When the F$_\text{O}$ defect in Ga$_2$Al$_2$As$_2$O$_9$ (Pbam) (2c site (0, 0.5, 0), most favorable growth conditions for this defect) is calculated with r²SCAN with HSE06 band edges, the formation energy with Fermi level in mid gap is 0.85 eV.